Si2GeSn in R3m, neutral Ge-on-Sn antisite, 52-atom cell, from the pure elements by MACE-MPA-0 (machine-learned potential) → formation enthalpy -0.22 eV